Calculated properties

According to ωB97X-D3(BJ), the gas-phase formation of Ni(CH2CHCH2)Br and CH3CHCH2 from Ni(CH2CHCH2)2 and HBr by protonolysis has a r(Ni–C) of the reacting bond in the first reactant of 1.97 Å, a MBO(Ni–C) for the reacting bond in the first reactant of 1.75, a Hirshfeld stockholder charge of the first reactant's nickel atom of 0.10 e, an internuclear distance of the reacting H–Br bond in the second reactant of 1.42 Å and a Mayer bond order of the reacting H-Br bond in the second reactant of 0.99.